formula  space group  case  functional  remark  mean electron effective mass [electron masses]  experiment
monoclinic ZrCl4  P2/c, no. 13  -1% uniaxial deformation along [100]  r2SCAN+rVV10  doubtful  3.24  -
orthorhombic K2SbNbO6  Pmm2, no. 25  -1% equibiaxial strain in (100)  RPBE  -  0.25  -
trigonal La5YO9  P3m1, no. 156  +2.25% shear, axes [0001] and [1-100]  GGA-PBE  doubtful  1.92  -
cubic TiO2  Fd-3m, no. 227  -  GGA-PBEsol  -  0.94  TiO2 (anatase, I41/amd): electron mass = 1 m_e (approximate)
ScAlO3  R32  -  revTPSS  -  1.74  -
tetragonal ordered Sc0.5Al0.5N  P4/mmm, no. 123  -0.8% equibiaxial strain in (110)  GGA-PBEsol  -  0.20  -
TaVO5  P2/m  on the lattice of TaNbO5  MS2  doubtful: the gap is so narrow that the bands may be inverted  0.75  -
rhombohedral GaAlO3  R3c, no. 161  +1% biaxial strain parallel to (0001), zero out-of-plane strain  DFT-LDA  -  0.34  -
half-Heusler TiPtGe  F-43m, no. 216  +0.8% equibiaxial strain in (001)  PBE+SOC  doubtful  0.51  -
Li2TaNbO6  C2  +1.5% uniaxial strain along [010]  WC  -  1.88  -
monoclinic Cu2Al2Se3Te  C2, no. 5  [100] axis strained by +1.6%, remaining dimensions unchanged  GGA-PBEsol  -  0.11  -
Ruddlesden–Popper Sr3Ti2O7  -  -  r2SCAN+SOC  -  0.64  -
Zn2Hg2S3Se  Pmm2  +1.6% uniaxial strain along [100], other dimensions held  GGA-PBE  doubtful: the gap is so narrow that the bands may be inverted  0.04  -
orthorhombic Sc2AlInN4  Pmm2, no. 25  -  GGA-PBEsol  -  0.54  -
monoclinic ZnPbSn2O6  Cm, no. 8  -  mBJ  -  0.52  -
cubic perovskite CsCdF3  -  -2.4% equibiaxial strain in (001)  GGA-PBE  -  0.41  -